When the reaction HfCl4 → HfCl3* + Cl* at a full inhibitor layer of iodoethane (bound by EtI → C2H4* + I* + ½ H2; 2.5 per nm²), less one molecule per cell, on pristine Ru(0001) (1.57 nm² cell) is calculated with r²SCAN+rVV10 (remark: not checked against measurements), the reaction energy (from the separated reactants to the adsorbed products) is -2.73 eV.

When the etch step *MoO2 + *F → MoO2F(g) (the Mo is an adatom, and takes F from the terrace) on Mo(110) bearing 0.9 terrace F per nm² (1.12 nm² cell) is calculated with r²SCAN+rVV10 (remark: not checked against measurements), the reaction energy (to the adsorbed products, before desorption) is 0.42 eV and the reaction energy (to the adsorbed product in its lowest form found) is -0.04 eV.